Calculated properties

## Rh2LiAuPb8 (P422, tetragonal)
PBE+rVV10L results
remark: doubtful: it includes the strain energy of another functional's geometry
energy of mixing ΔE_mix (reference states: RhAuPb4 and RhLiPb4, both in space group I422): 2.635 meV atom⁻¹